DFT results

## HCOOH(ads) → CHOH(ads) + O(ads) on Ru(10-15) at a C2H5 precoverage of 5.9 nm⁻², 1.35 nm² cell
harmonic transition-state theory on r2SCAN+rVV10//rev-vdW-DF2 results
remark: the same calculation in rev-vdW-DF2 missed its lab check on clean surfaces' barriers; the layer has a lower arrangement that the search missed; the layer rearranges into a higher form than its reference, and a lower one may exist; the search may have missed a lower arrangement of the layer
log₁₀ of the reaction probability per gas-surface collision at 300 °C, without blocking by the layer: -7.5

## reaction Rh(acac)(cod)* → Rh(CH3C(O)CHC(CH2)O)(cod)* + H* on Rh(211) precovered with 7.9 NH per nm², 1.78 nm² cell, acac: acetylacetonate, cod: 1,5-cyclooctadiene
harmonic transition-state theory on RPBE//rev-vdW-DF2 results
remark: any barrier to entering the layer is left out; may be too fast, as any rise to the separated fragments isn't counted
log₁₀ of the reaction probability per gas-surface collision at 300 °C, without blocking by the layer: -22.1

## dissociation of adsorbed MoOCl4 into adsorbed MoCl4 and O on Si-precovered Mo(321) (5.4 Si atoms per nm²), 1.11 nm² cell
harmonic transition-state theory on RPBE//rev-vdW-DF2 results
remark: the barrier may be too high, as the path starts above the reactants' lowest state; may be too fast, as any rise to the separated fragments isn't counted; further bonds break past the saddle
log10 of the reaction probability per gas-surface collision at 300 °C: 0.0

## reaction Zn(C2H5)2* → Zn(C2H5)* + C2H5* on Ir(111) precovered with 1.9 hfac per nm², 1.61 nm² cell, hfac: hexafluoroacetylacetonate
harmonic transition-state theory on RPBE//rev-vdW-DF2 results
remark: may be too fast, as any rise to the separated fragments isn't counted; further bonds break past the saddle
log₁₀ of the reaction probability per gas-surface collision at 300 °C, without blocking by the layer: -15.2